First-principles data

Calculations on V2CoGa [P4/mmm] with DFT-r2SCAN yield an average interband dielectric loss factor ε″ over the 800–2500 nm band of 40.

With DFT-r2SCAN, we obtain for Ni6RhZn [Fmmm] an average interband dielectric loss factor ε″ over the 800–2500 nm band of 61.

Calculations on Y6Ge2PS3 [C2/m] with DFT-r2SCAN yield an average interband dielectric loss factor ε″ over the 800–2500 nm band of 6.1.

Calculations on Ca3RhSi3 [Cmcm] with DFT-r2SCAN yield an average interband dielectric loss factor ε″ over the 800–2500 nm band of 17.

With DFT-r2SCAN, we obtain for CrPd3Pt4 [I4/mmm] an average interband dielectric loss factor ε″ over the 800–2500 nm band of 68.

With DFT-r2SCAN, we obtain for Ti8Ni3Ru [P4/mmm] an average interband dielectric loss factor ε″ over the 800–2500 nm band of 43.

With DFT-r2SCAN, we obtain for Pt5AlSn [P4/mmm] an average interband dielectric loss factor ε″ over the 800–2500 nm band of 36.

With DFT-r2SCAN, we obtain for HfZrTa2Sn2 [I4mm] an average interband dielectric loss factor ε″ over the 800–2500 nm band of 33.

With DFT-r2SCAN, we obtain for D024 ZrPt3 [P6_3/mmc] an average interband dielectric loss factor ε″ over the 800–2500 nm band of 22.

Calculations on Sc4AsTe2S [P2/m] with DFT-r2SCAN yield an average interband dielectric loss factor ε″ over the 800–2500 nm band of 12.

Calculations on TmCuPb [P6_3mc] with DFT-r2SCAN yield an average interband dielectric loss factor ε″ over the 800–2500 nm band of 12.

With DFT-r2SCAN, we obtain for PdZn2Al6 [Immm] an average interband dielectric loss factor ε″ over the 800–2500 nm band of 22.

With DFT-r2SCAN, we obtain for Pd8Al2Sn [C2/m] an average interband dielectric loss factor ε″ over the 800–2500 nm band of 32.

With r2SCAN+rVV10, we obtain for Sr3Au2Sb2 [C2/m] an average interband dielectric loss factor ε″ over the 800–2500 nm band of 9.1.

Calculations on Au2CuIn [I-4m2] with DFT-r2SCAN yield an average interband dielectric loss factor ε″ over the 800–2500 nm band of 35.

Calculations on PtAg4Zn5 [P4/mmm] with DFT-r2SCAN yield an average interband dielectric loss factor ε″ over the 800–2500 nm band of 20.